Calculated properties

Compound & System & Functional & Remark & Fermi level above the amorphous Al$_{2}$O$_{3}$ VBM at which charge states +2 and +1 have equal formation energy [eV] \\
\hline
O vacancy with 2 added H atoms near the amorphous Al$_{2}$O$_{3}$/amorphous SiO$_{2}$ interface & at a depth of 1.2 Å in amorphous Al$_{2}$O$_{3}$ from interface 1 & HISS & one site in one model; a metastable level in HSE06; the defect moves or rebonds away from this site; the same calculation in HSE06 missed its lab check & 5.79 \\